With PBEsol, we obtain for orthorhombic ScYN₂ (Pmm2) a shear modulus (Hill average) of 138.5 GPa, a Young's modulus (Hill average) of 333.2 GPa, a Poisson's ratio (Hill average) of 0.203, a longitudinal speed of sound in a polycrystal of 8.403 km/s, a transverse speed of sound in a polycrystal of 5.129 km/s and an elastic Debye temperature of 721.5 K.
With MACE-MPA-0 (machine-learned potential), we obtain for rhombohedral InLaTe₂ (R3m) a shear modulus (Hill average) of 11.74 GPa, a Young's modulus (Hill average) of 30.07 GPa, an elastic constant C11 of 41.17 GPa, an elastic constant C12 of 15.34 GPa, an elastic constant C13 of 11.33 GPa and an elastic constant C33 of 47.30 GPa.
Calculations on TaNbW2C3 (R3m) with PET-MAD-S 1.6 (machine-learned potential) yield a shear modulus (Hill average) of 116.0 GPa, a Young's modulus (Hill average) of 305.7 GPa, an elastic constant C11 of 450.0 GPa, an elastic constant C12 of 172.7 GPa, an elastic constant C13 of 205.4 GPa and an elastic constant C33 of 446.5 GPa.
With PBEsol, we obtain for rhombohedral Cs₃SbF₆ (R3) a shear modulus (Hill average) of 6.52 GPa, a Young's modulus (Hill average) of 17.65 GPa, an elastic constant C11 of 37.35 GPa, an elastic constant C12 of 24.23 GPa, an elastic constant C13 of 12.39 GPa and an elastic constant C33 of 21.89 GPa.
With PET-OMat-S (machine-learned potential), we obtain for tetragonal YPd₅Te (P4/mmm) a shear modulus (Hill average) of 35.03 GPa, a Young's modulus (Hill average) of 95.28 GPa, an elastic constant C11 of 148.5 GPa, an elastic constant C12 of 92.32 GPa, an elastic constant C13 of 101.1 GPa and an elastic constant C33 of 135.8 GPa.
With PET-OMat-S (machine-learned potential), we obtain for AgCuAl (Cc) a shear modulus (Hill average) of 36.18 GPa, a Young's modulus (Hill average) of 97.84 GPa, a Poisson's ratio (Hill average) of 0.352, a longitudinal speed of sound in a polycrystal of 4.617 km/s, a transverse speed of sound in a polycrystal of 2.206 km/s and an elastic Debye temperature of 301.0 K.
Calculations on tetragonal VCuAl₂ (P4/mmm) with PET-OMAD-S (machine-learned potential) yield a shear modulus (Hill average) of 83.93 GPa, a Young's modulus (Hill average) of 207.1 GPa, an elastic constant C11 of 223.9 GPa, an elastic constant C12 of 92.09 GPa, an elastic constant C13 of 79.42 GPa and an elastic constant C33 of 218.8 GPa.
Calculations on tetragonal Al₆MoWCo₄ (I4/mmm) with PET-OMat-S (machine-learned potential) yield a shear modulus (Hill average) of 85.72 GPa, a Young's modulus (Hill average) of 222.3 GPa, an elastic constant C11 of 298.5 GPa, an elastic constant C12 of 115.1 GPa, an elastic constant C13 of 149.8 GPa and an elastic constant C33 of 219.8 GPa.
Calculations on tetragonal LaY₄Ag (P4/mmm) with SevenNet-0 (machine-learned potential) yield a shear modulus (Hill average) of 6.97 GPa, a Young's modulus (Hill average) of 19.83 GPa, an elastic constant C11 of 56.30 GPa, an elastic constant C12 of 39.97 GPa, an elastic constant C13 of 35.38 GPa and an elastic constant C33 of 51.23 GPa.
Calculations on orthorhombic Pb₂SbAsO₄I₂ (Amm2) with MACE-MPA-0+D3(BJ) (machine-learned potential) yield a shear modulus (Hill average) of 11.30 GPa, a Young's modulus (Hill average) of 31.59 GPa, a highest zone-centre vibration of the computed cell of 575.2 cm⁻¹, a Poisson's ratio (Hill average) of 0.398, a longitudinal speed of sound in a polycrystal of 3.019 km/s and a transverse speed of sound in a polycrystal of 1.244 km/s.
Calculations on rhombohedral Zn₂TiPbO₆ (R3) with PBEsol yield a shear modulus (Hill average) of 61.30 GPa, a Young's modulus (Hill average) of 164.0 GPa, an elastic constant C11 of 278.2 GPa, an elastic constant C12 of 146.4 GPa and an elastic constant C13 of 113.6 GPa.
Calculations on rhombohedral CuGaC₄PN₃ (R3m) with PBEsol yield a shear modulus (Hill average) of 3.69 GPa, a Young's modulus (Hill average) of 10.80 GPa, a highest zone-centre vibration of the computed cell of 2263 cm⁻¹, a Poisson's ratio (Hill average) of 0.464, a longitudinal speed of sound in a polycrystal of 5.288 km/s and a transverse speed of sound in a polycrystal of 1.369 km/s.